Computed values

When a sheet of In3Ga3SSe5 (Cm) (2 layers) is calculated with mBEEF (remark: doubtful), the IP is 6.10 eV.